Formula	Space group	Method	ΔH_f [eV/atom]
triclinic K4MoO5	#2	r2SCAN meta-GGA	-2.00
trigonal Sc2O2Se	#164	GGA-PBEsol	-3.02
cubic GdNi2	#227	r2SCAN meta-GGA	-0.33
ScRe	P4/nmm	GGA-PBE	-0.13